DFT results

crystal & case & functional & remark & result \\
\hline
SiO$_{2}$(101) (α-cristobalite, single SiOH: 4.9 nm⁻²) & O atom (in C4H13N2O3Si; bonded to H and O; accepting an H bond from O, donating an H bond to O) of the adsorbed product of the step O-SiH(NMe2)2* + O3 → O-SiH(NMe2)(NMeCH2-OOOH)* (earlier: SiH(NMe2)3 binds at O-H and loses NMe2 as HNMe2), adsorption density 0.61 nm⁻² & r2SCAN+rVV10 & the product may have lower forms & d_O-H 0.99 Å; O–O bond length 1.43 Å; H···A contact length of the accepted hydrogen bond (D = O) 1.90 Å; donated H-bond length (H···O) 1.78 Å; height along the surface normal, measured from the adsorbate-free slab's topmost heavy atom 1.2 Å \\
ZrO$_{2}$(-111) (monoclinic, hydroxylated, bridging OH at 4.5 nm⁻²) & surface O atom (bonded to H and Zr, and to C of the adsorbate; donating an H bond to O; 0.5 Å above the adsorbate-free surface's top heavy atom) beside intact adsorbed acetone, adsorption density 0.75 nm⁻² & r2SCAN+rVV10 & a bond of the surface opens & d_O-H 0.98 Å; d_O-Zr 2.37 Å; substrate–adsorbate bond distance d(O–C) 1.48 Å; donated H-bond length (H···O) 1.91 Å \\